First-principles data

ZrInN2 (space group P4/mmm), 1 + 1 superlattice by MACE-MPA-0 (machine-learned potential) -> incompressibility 174 GPa